First-principles data

r²SCAN+U gives BaMn3(CO3)4 (R32) an energy offset ΔE to the next same-spin valence band of 0.02 eV.

r²SCAN+U gives Bi3MoO7 (C2) an energy offset ΔE to the next same-spin valence band of 0.10 eV.

r2SCAN predicts that tetragonal Ba2CaCu2ZnO6 (P4/mmm, tetragonal) has an energy offset ΔE to the next same-spin valence band of 0.00 eV.

r²SCAN+U gives TlFe(SeO4)2 (R-3) an energy offset ΔE to the next same-spin valence band of 0.00 eV.

r²SCAN+U predicts that Cs2NaVF6 (C2/m) has an energy offset ΔE to the next same-spin valence band of 0.00 eV.

r2SCAN predicts that BaCuCm2O5 (P4/mbm) has an energy offset ΔE to the next same-spin valence band of 0.00 eV.

r²SCAN+rVV10 gives 1T-Gd2CCl2 (P-3m1, trigonal) an energy offset ΔE to the next same-spin valence band of 0.00 eV.

r²SCAN+rVV10 gives orthorhombic TcBr3 (technetium(III) bromide) (Pmmn, orthorhombic) an energy offset ΔE to the next same-spin valence band of 0.00 eV.

r²SCAN+U predicts that trigonal NiVSbO6 (P-31c, trigonal) has an energy offset ΔE to the next same-spin valence band of 0.04 eV.

r2SCAN gives Ba3MgRu2O9 (P-3m1) an energy offset ΔE to the next same-spin valence band of 0.03 eV.

r²SCAN+U gives orthorhombic LiV2O5 (Pmn2_1, orthorhombic) an energy offset ΔE to the next same-spin valence band of 0.00 eV.

r²SCAN+U gives orthorhombic CaMg2VF8 (Cmmm, orthorhombic) an energy offset ΔE to the next same-spin valence band of 0.09 eV.

r²SCAN+U gives monoclinic Rb3Ba2UO6 (C2/m, monoclinic) an energy offset ΔE to the next same-spin valence band of 1.34 eV and an absolute VBM↑–VBM↓ separation of 1.34 eV.

r2SCAN gives trigonal AcScIrO6 (P312, trigonal) an energy offset ΔE to the next same-spin valence band of 0.07 eV.

r²SCAN+rVV10 predicts that rhombohedral FrGdSe2 (R-3m, rhombohedral) has an energy offset ΔE to the next same-spin valence band of 0.00 eV.

r2SCAN predicts that atacamite dicopper chloride trihydroxide has an energy offset ΔE to the next same-spin valence band of 0.00 eV.